Calculated properties

[harmonic transition-state theory on optB88-vdW//rev-vdW-DF2] reaction Rh(acac)(cod)* → Rh(acac)* + cod* on Rh(111) precovered with 15.9 Zn per nm², 1.57 nm² cell, acac: acetylacetonate, cod: 1,5-cyclooctadiene (remark: the same calculation in rev-vdW-DF2 missed its lab check on clean surfaces' barriers; only an estimate, as no saddle converged; may be too fast, as any rise to the separated fragments isn't counted): log10 k_f(200 °C) in s⁻¹ = 0.2, log10 k_f(300 °C) in s⁻¹ = 2.7, log10 k_f(400 °C) in s⁻¹ = 4.5, log10 of the probability of reaction per surface impingement from the gas at 300 °C = -6.2